At the r2SCAN+rVV10 level, Sn$_{2}$(BO$_{3}$)Cl (P321) shows an average volume per atom of 17.7 Å^3/atom.
According to vdW-DF-cx, SnGeO$_{3}$ (R$\bar{3}$) has a net magnetization of 0.00 μB per atom.